First-principles data

rev-vdW-DF2 predicts that SiClI_ad → SiI_ad + Cl_ad on TiSi2(021) (C49 phase, Si termination, axes b > c > a) (remark: this method missed its lab check; the saddle has no imaginary mode on a rigid slab; the surface itself rearranges) has an activation barrier from the adsorbed reactant of 0.21 eV.

transition-state theory on r2SCAN-D4//PBE0-D3(BJ) predicts that the gas-phase reaction GeCl3(OMe) → GeHCl3 + HCHO (remark: not checked against measurements) has a log10 of the high-pressure rate constant in s⁻¹ (200 °C) of -18.1, a log10 of the high-pressure rate constant in s⁻¹ (300 °C) of -12.7 and a log10 of the high-pressure rate constant in s⁻¹ (400 °C) of -8.9.

DFT-r2SCAN predicts that the recoil ejection of Ge from the surface of clean Ge(100)-p(2×2) with buckled dimers (kick along the outward normal to the Ge atom, which has 3 Ge-Ge bonds to the surface and is outermost, 1.28 nm² cell at 0 K) (remark: this method missed its lab check on differences between elements' cohesive energies) has a frozen-atom removal energy (to take neutral Ge far away with every atom frozen) of 5.15 eV.

ωB97X-D3(BJ) gives the gas-phase reaction TiCl4 + Si(CH3)(OSiH3)3 → Ti(CH3)Cl3 + SiCl(OSiH3)3 (second reactant: a molecular model of a methyl; surface modeled: a low-k organosilicate) a Ti-Cl distance (reacting bond in the first reactant) of 2.16 Å, a Ti-Cl Mayer bond order (reacting bond in the first reactant) of 1.20, a Hirshfeld charge on the Ti in the first reactant of 0.42 e, a Si-C distance (reacting bond in the second reactant) of 1.84 Å, a Si-C Mayer bond order (reacting bond in the second reactant) of 1.22 and a Hirshfeld charge on the Si at the reaction site in the second reactant of 0.57 e.

scalar-relativistic Hartree-Fock predicts that an isolated neutral Se–Sb atom pair (lowest electronic state found, relative to the separated-atom limit) (remark: not checked against measurements) has an interaction energy (2.2 Å apart) of -0.471 eV.

r2SCAN+rVV10 gives an N atom (in C9H17HfN2; bonded to 2 C and Hf, and to Hf of the surface; one of 2 alike) of the adsorbed product of the step O-H* + HfCp(NMe2)3 → O-Hf(C5H5)(NMe2)2* + HNMe2 on hydroxylated monoclinic HfO2(-111), with 2.3 terminal OH and 2.3 bridging OH per nm² (coverage 0.76 per nm²) (remark: the product may have lower forms) a shortest bond length N-C of 1.47 Å, a longest bond length N-C of 1.48 Å, a bond length N-Hf of 2.21 Å, a bond length N-Hf (to the surface) of 2.36 Å and a height above the adsorbate-free surface's top heavy atom of 0.6 Å.

r2SCAN+rVV10 predicts that the reaction Hacac → C5H7O2* + H* (by C-H scission, with the H going to the surface's N; Hacac = acetylacetone (enol)) on bare TiN(100) (1.16 nm² cell) (remark: this method missed its lab check on barriers) has an activation barrier (from the adsorbed state) of 1.50 eV and a transition-state energy (relative to the separated reactants) of -0.69 eV.

rev-vdW-DF2 predicts that CH3CH2CH2C adsorbed on Ir(211) (remark: this method missed its lab check) has a formation energy (against CH4(g) and H2(g)) of 1.80 eV.

HSE06 on r2SCAN+rVV10 geometries predicts that TiO2 (rutile phase, 8-f.u. supercell, 1 Ti replaced with Ge) (C2/m film in (110) orientation, strained +2% along both in-plane directions) (remark: not checked against measurements; for one orientation of the dopants) has a calculated band gap of 3.41 eV.

B2GP-PLYP-D3(BJ)//ωB97X-D3(BJ) predicts that gaseous SiCl2(NMe2) (name: dichloro(dimethylamido)silicon) (remark: not checked against measurements) has a vertical ionization energy of 7.68 eV, an adiabatic ionization energy of 6.59 eV, a vertical electron affinity of 1.06 eV, an adiabatic electron affinity of 2.20 eV and an anion vertical detachment energy of 3.19 eV.

HSE06 ΔSCF on r2SCAN geometries predicts that an In atom (with a share of the trapped electrons; neighbours O at 2.13, 2.21 and 2.46 Å; nearest metal Ga at 2.89 Å; 3.28 Å from the defect) at interstitial H (charge -1; as a hydroxyl; nearest metals Ga at 2.4 Å, Zn at 2.6 Å, In at 2.7 Å, Ga at 2.8 Å and In at 2.9 Å) in amorphous InGaZnO_x (In/Ga/Zn molar ratio 3/2/1) (remark: not checked against measurements; a learned potential made the glass; it may ionize in a larger cell; metals trap two of the electrons, and in HSE06 such forms are almost never as stable as charge +1; without the cell's charged background, about 0.2 eV higher per unit of positive charge) has a core-level In 3d binding-energy shift (relative to its element's mean in the defect-free film) of -0.46 eV.

RPBE//r2SCAN+rVV10 predicts that the reaction BH3(g) → BH2* + H* (dissociative adsorption) at the two atoms of the upper terrace's last dimer (bare Si and bare Si) on clean Si(001)-2×1 with rebonded SB steps (4.73 nm² cell) (remark: r2SCAN+rVV10 missed its lab check on barriers; the steps were kept buckled, though a level form with spins is lower in some methods) has an activation barrier (from the adsorbed state) of 0.10 eV, a transition-state energy (relative to the separated reactants) of -1.55 eV and a reverse barrier of 0.03 eV.